Computed values

Q: What does r²SCAN+rVV10//rev-vdW-DF2 give for O2 dissociation (O2* → 2 O*) on Ru(0001) with 2.5 preadsorbed acac ligands per nm² (1.59 nm² cell, acac: acetylacetonate) (remark: the same calculation in rev-vdW-DF2 missed its lab check on clean surfaces' barriers; the barrier may be far too high, as the top wasn't joined to the reactant; any barrier to entering the layer is left out; no saddle, as the path falls straight to the products)?
A: The barrier along the proposed path, relative to the gas-phase reactant is -2.28 eV.

Task: estimate the r²SCAN result for one additional N atom incorporated in an amorphous MoN matrix (single-cell value, site of lowest energy, neighbors Mo (1.92 Å), Mo (1.93 Å), Mo (2.26 Å)) (remark: a most stable site has a host atom moved to another place, and a lower one may have been missed; a learned potential made the glass).
Answer: Bader effective charge of N -1.21 e, approximate partial molar volume of nitrogen (per atom) 3.1 Å^3 and largest single-atom displacement in the host matrix (species: N) 3.00 Å

Q: What does transition-state theory on optB88-vdW//r²SCAN+rVV10 give for HfCl4 adsorbed on a full inhibitor layer of butanethiol (bound by BuSH + OH* → C4H9S* + H2O; 5.6 per nm²) on OH-covered Cu2O(100) (5.6 bridging OH per nm²), a model for native Cu oxide (slab cell with a surface area of 1.43 nm²) (remark: not checked against measurements; with estimated vibrations)?
A: The base-10 logarithm of the rate constant for desorption of the intact molecule in s⁻¹ at 150 °C is 12.6.

Task: estimate the HSE06 ΔSCF on r²SCAN+rVV10 geometries result for a Cl atom (bonded to B; one of 3 alike) of intact adsorbed BCl3 on Si(100)-(2×1), with one OH and one H on each dimer, and every OH on the same side of the row (coverage 0.85 per nm²) (remark: its lab check passed, but had no case like this; at best metastable, as a reacted form is lower).
Answer: Cl 2p3/2 core-electron binding energy (CEBE) from the adsorbate-free substrate's vacuum level on a scale anchored to one measured line 203.53 eV

Task: estimate the LAK on r²SCAN geometries result for an H atom (neighbours In at 1.87 Å (which has 5 O), In at 2.08 Å (5 O), In at 2.36 Å (5 O); nearest O at 2.61 and 2.65 Å) at an O vacancy holding two H (charge 0; as two H on metals; the missing O was bonded to 3 In; nearest metals In at 2.0 Å, In at 2.4 Å, In at 2.5 Å, In at 2.6 Å and In at 3.1 Å) in amorphous phase of In-Ga-Zn-O with 5:1:6 cation stoichiometry (remark: such values missed their lab check, which had only other elements; a learned potential made the glass; includes a lasting rearrangement of the glass).
Answer: ²H C_Q 0.055 MHz and EFG asymmetry parameter η 0.34

Q: What does rev-vdW-DF2 give for interstitial Ni inside the layer of free-standing monolayer InSe (remark: not checked against measurements)?
A: The binding energy of the free neutral atom to the sheet (positive if bound) is 3.92 eV.

Q: What does transition-state theory on optB88-vdW//r²SCAN+rVV10 give for the reaction [C4H9S]* + Mo(NtBu)2(NMe2)2 → NMe2* + [C4H9S]Mo(NtBu)2(NMe2) (Mo(NtBu)2(NMe2)2 = bis(tert-butylimido)bis(dimethylamido)molybdenum) at a full inhibitor layer of butanethiol (bound by BuSH → C4H9S* + ½ H2; 5.9 per nm²), less one molecule per cell, on Mo (110), bare (in-plane cell area 1.54 nm², pressure of the gas 10 Pa) (remark: not checked against measurements; an inhibitor lifts off the surface, over an unknown barrier; from a constrained structure, not a true saddle; its electronic state is in doubt; with estimated vibrations)?
A: The log10 of the surface reaction rate constant relative to the adsorbed state, k in s⁻¹, T = 250 °C is -47.6.

Q: What does r²SCAN give for interstitial molecular O2 in amorphous indium zinc oxide (In:Zn = 1:2) (Fermi level at the bottom of the conduction band, with O2 gas as the reference state) (remark: a learned potential made the glass; not checked against measurements, and a related check on crystals missed; without dispersion)?
A: The standard deviation of the formation energy across sites adjacent to voids in charge state 0 is 0.28 eV, the standard deviation of the formation energy across sites adjacent to voids in charge state -1 is 0.31 eV and the standard deviation of the formation energy across sites adjacent to voids in charge state -2 is 0.31 eV.

Q: What does r²SCAN-D4//PBE0-D3(BJ) give for the gas-phase reaction [GaH2Br]2 → 2 GaH2Br (remark: not checked against measurements)?
A: The reaction enthalpy for dissociation at 298 K is 105.1 kJ/mol.

Task: estimate the RPBE//r²SCAN+rVV10 result for the etch step (*O)2Si(OH)2 + HBr(g) → (*O)2SiBr(OH) + H2O(g) (HBr replacing OH) on α-quartz SiO2(0001) with 9.7 Q2 silanols (OH groups) per nm² (A = 1.44 nm² per surface cell) (remark: not checked against measurements).
Answer: pre-reaction adsorption energy, negative for a bound state 0.10 eV, ΔE (separated reactants → separated products) 0.59 eV, energy of the adsorbed product state with respect to the separated reactants 0.72 eV and product desorption energy -0.13 eV

Q: What does r²SCAN with half a core hole give for an O atom (neighbours Ga at 1.83 Å (which has 4 O), In at 2.05 Å (5 O), In at 2.18 Å (6 O)) in low-density a-InGaZnO4 model with ρ = 5.24 g·cm⁻³ (sample 4, generated by quenching, no defect introduced, smeared by 1 eV, energy axis anchored to the peak position measured for ZnO) (remark: such values missed their lab check; a learned potential made the glass)?
A: The oxygen K-edge XAS onset (0.25 Mb cross-section threshold) is 532.01 eV, the O K-edge absorption centroid position in the 528–548 eV window is 538.47 eV, the energy position of peak 1 of 3 in the O K-edge X-ray absorption near-edge structure is 536.4 eV, the O K-edge absorption peak energy (2nd of 3 peaks) is 538.5 eV and the O K-edge XANES peak position (peak 3 of 3) is 544.5 eV.

Q: What does detailed balance with unit sticking on optB88-vdW//rev-vdW-DF2 give for CH2CHCHCH2 adsorbed on Al-terminated theta-CuAl2(001) (remark: the same calculation in rev-vdW-DF2 missed its lab check on binding energies)?
A: The lg(k_des/s⁻¹) at T = 200 °C is -1.4, the lg(k_des/s⁻¹) at T = 300 °C is 2.1 and the lg(k_des/s⁻¹) at T = 400 °C is 4.6.

Task: estimate the r²SCAN+rVV10 result for acetylacetone (enol) adsorbed on bare rutile SnO2(110) (molecularly adsorbed at 0.78 per nm²) (remark: depends on the slab's thickness; at best metastable, as a reacted form is lower in r2SCAN+rVV10).
Answer: adsorption energy E_ads (negative = exothermic) -2.22 eV

Task: estimate the r²SCAN+rVV10 result for the reaction Y-O + H2O → Y-OH + H-O of one molecule with one Y-O bond in amorphous Y2Si2O7 (at one 2.32 Å bond picked for a low transition state, with the attacked Y bonded to 8 O, and the leaving O to 1 Si and 2 Y at angles of 100° and 163° to the bond) (remark: a learned potential made the glass; other bonds change too; the attacked bond doesn't fully break).
Answer: zero-point vibrational energy (ZPVE) correction to the saddle-point energy relative to the free molecule and the gas-free glass 0.02 eV and ZPE correction to ΔE_rxn (relative to the separated gas molecule and glass) 0.11 eV

Q: What does RPBE on rev-vdW-DF2 geometries give for one silver atom on an unsupported, defect-free monolayer of 1H-TaS2 (remark: not checked against measurements)?
A: The penetration barrier through the sheet from the landing site is 4.26 eV.

Q: What does PBE0-D3(BJ) give for the gas-phase reaction Zr(hmds)(OMe)3 → Zr(OMe)3 + hmds (hmds: bis(trimethylsilyl)amido) (remark: not checked against measurements)?
A: The bond dissociation enthalpy (BDE) at 298 K is 434.6 kJ/mol and the ΔS(298 K, 1 bar) for the reaction is 224 J/(mol K).

Q: What does transition-state theory on r²SCAN+rVV10 give for tetrakis(ethylmethylamido)hafnium adsorbed on a full inhibitor layer of butanal (bound by butanal → C4H7O* + ½ H2; 4.0 per nm²), less one molecule per cell, on W (110), bare (in-plane cell area 1.48 nm², pressure of the gas 10 Pa) (remark: not checked against measurements; with estimated vibrations)?
A: The common logarithm of the fraction of sites occupied by the intact molecule at equilibrium at 250 °C, disregarding reactions is -6.7.

Task: estimate the r²SCAN with semicore states result for a Zn atom (bonded to 6 O at 1.95 to 2.44 Å) in amorphous phase of In-Ga-Zn-O with 2:1:1 cation stoichiometry (defect-free, melt-quenched sample 2) (remark: such values missed their lab check; a learned potential made the glass).
Answer: ⁶⁷Zn NMR quadrupolar coupling parameter C_Q -27.4 MHz

Q: What does RPBE on rescaled r²SCAN geometries give for Cl bound to the Rh vacancy in RhAl (rhodium aluminide) [Pm-3m] (remark: not checked against measurements; the small cell strains the interstitial, raising its energy)?
A: The log₁₀(N_vac/N_host) for a trapped Cl fraction of 0.5 at T = 100 °C is -55.2, the log₁₀(N_vac/N_host) for a trapped Cl fraction of 0.5 at T = 400 °C is -31.1 and the log₁₀(N_vac/N_host) for a trapped Cl fraction of 0.5 at T = 800 °C is -19.9.

Q: What does PBEsol on r²SCAN+rVV10 geometries give for a free-standing (001) film of 6 cation layers cut from polar orthorhombic (Pca21) HfO2 (polar axis c, with 2 HCl taken up on each face per 26 Å² cell, faces named by its polarization as cut) (remark: not checked against measurements; the film left that phase as it relaxed, and what it became depends on the search; rough, as the bare film leaves this phase)?
A: The energy of adsorption on the initially bare film, per HCl (negative when energetically favoured) is -1.341 eV.

Task: estimate the scalar-relativistic r²SCAN result for the Ne + Sc system (two neutral atoms in free space) (lowest electronic state found, unrestricted calculation).
Answer: S² expectation value at an internuclear distance of 1.5 Å 0.79, S² expectation value at an internuclear distance of 1.6 Å 0.81, S² expectation value at an internuclear distance of 1.8 Å 0.88, S² expectation value at an internuclear distance of 2 Å 0.96, S² expectation value at an internuclear distance of 2.2 Å 1.22 and S² expectation value at an internuclear distance of 2.4 Å 1.23

Task: estimate the binary-encounter-Bethe (BEB) theory on Hartree-Fock orbitals with an ωB97M-V threshold result for gaseous Pt(CO)3(NH3) (name: amminetricarbonylplatinum) (remark: not checked against measurements; Hartree-Fock's electronic state may differ from DFT's).
Answer: σ_ion (total, electron impact, 70 eV) 16.9 Å², σ_ion (total, electron impact, 100 eV) 17.0 Å², σ_ion (total, electron impact, 200 eV) 14.3 Å², σ_ion (total, electron impact, 500 eV) 8.79 Å² and σ_ion (total, electron impact, 1000 eV) 5.44 Å²

Q: What does RPBE//rev-vdW-DF2 give for the dissociation of adsorbed CO2 into adsorbed CO and O on O-precovered Rh(111) (6.0 O atoms per nm²) (lateral cell area: 1.01 nm²) (remark: the barrier may be too high, as the path starts above the reactants' lowest state; the reactant is unbound in this method, so this means little)?
A: The energy barrier for the surface reaction from the adsorbed initial state is 1.78 eV.

Task: estimate the r²SCAN-D4//ωB97X-D3(BJ) result for the polar dissociation of an isolated NbH5 molecule by electron impact to isomerized NbH4⁺ and H⁻ (remark: not checked against measurements).
Answer: thermochemical reaction threshold ΔE(0 K) 9.48 eV

Task: estimate the LDA result for polar orthorhombic Hf0.5Zr0.5O2 (space group 29) with cation-site Ga at 6.25% and compensating O vacancies on 1.56% of the O sublattice ((001) film, -3% biaxial strain, Hf15Zr15Ga2O63 SQS cell, homogeneous polarization switching via the tetragonal phase) (remark: not checked against measurements).
Answer: polarization switching barrier 62.0 meV per formula unit, energy of the switched state relative to the initial state, with the dopant sites unchanged 40.1 meV per formula unit and c-axis spontaneous polarization, half the polarization change on switching 56.3 μC cm⁻²

Task: estimate the PBEsol + Landauer transport result for Co at the Σ13 (510)[001] symmetric tilt grain boundary in fcc Cu (substituting for Cu, 3.07 solute atoms per nm²) (remark: the same calculation in r2SCAN missed its lab check on pure metals' clean boundaries; the functionals differ widely on the added resistance; what a magnetic solute adds depends strongly on the functional; may not be converged).
Answer: spin-up specific resistance 0.256 fΩ m² and AR_↓ 1.11 fΩ m²

Task: estimate the r²SCAN + harmonic transition-state theory result for a Si dangling bond (backed by two Ge and one O) near the interface of HfO2/SiO2 on Si0.75Ge0.25(001) strained to Si (0.4 Å into the Si0.75Ge0.25 from interface 4, the lower (001) face of Si0.75Ge0.25 against SiO2, total charge 0, reaction: Si-H → bare Si + H on a nearby anion) (remark: one path at one site in one model; only H's modes are counted, with one too many at the saddle; no tunnelling; the same calculation in HSE06 missed its lab check).
Answer: k_H/k_D for the forward reaction at 125 °C 1.3 and k_H/k_D for the forward reaction at 400 °C 1.2

Q: What does r²SCAN with half a core hole give for an O atom (of a hydroxyl; neighbours In at 2.17 Å (which has 6 O), In at 2.24 Å (6 O), In at 2.28 Å (6 O); H at 0.988 Å; 0.99 Å from the defect) at interstitial H (charge +1; as a hydroxyl; nearest metals In at 2.3 Å, Ga at 2.6 Å, In at 2.6 Å, In at 2.7 Å and Ga at 2.9 Å) in amorphous phase of In-Ga-Zn-O with 2:2:1 cation stoichiometry (spectrum broadened by 1 eV, photon energies calibrated using the experimental ZnO peak) (remark: such values missed their lab check; a learned potential made the glass)?
A: The oxygen K-edge XAS onset (0.25 Mb cross-section threshold) is 533.20 eV, the O K-edge absorption centroid position in the 528–548 eV window is 540.00 eV, the energy position of peak 1 of 3 in the O K-edge X-ray absorption near-edge structure is 535.3 eV, the O K-edge absorption peak energy (2nd of 3 peaks) is 540.2 eV and the O K-edge XANES peak position (peak 3 of 3) is 541.9 eV.

Q: What does r²SCAN+rVV10 give for adsorbed H2O on clean In0.5Ga0.5As(110) (molecularly adsorbed at 0.69 per nm²) (remark: the alloy is an ordered stand-in)?
A: The Q_Bader(adsorbate), net is 0.00 e and the vacuum level shift ΔE_vac due to adsorption is -0.10 eV.

Task: estimate the r²SCAN+rVV10 result for a surface Ge atom (bonded to 3 Ge, and to O of the adsorbate; 3.2 Å below the adsorbate-free surface's top heavy atom) beside reacted O3 (split into O (on Ge) and O2 (on Ge)) on bare Ge(100), with buckled dimers (p(2×2)) (coverage 0.78 per nm²) (remark: other products may be lower).
Answer: min. Ge-Ge bond distance 2.43 Å, max. Ge-Ge bond distance 2.50 Å and Ge–O bond length to the adsorbate 1.90 Å

Q: What does r²SCAN-D4//PBE0-D3(BJ) give for the gas-phase reaction Zn(N(CH3)2)(C2H5) → ZnH(N(CH3)2) + C2H4 (remark: not checked against measurements)?
A: The heat of reaction, ΔH, at 298 K is 106.7 kJ/mol.

Q: What does scalar-relativistic PBE0 give for the Pd + Pb system (two neutral atoms in free space) (lowest electronic state found, classical scattering, repulsive part of the potential, vs. center-of-mass energy) (remark: not checked against measurements)?
A: The transport cross section at 100 eV is 5.75 Å², the transport cross section at 300 eV is 3.79 Å², the transport cross section at 1000 eV is 2.18 Å² and the transport cross section at 3000 eV is 1.22 Å².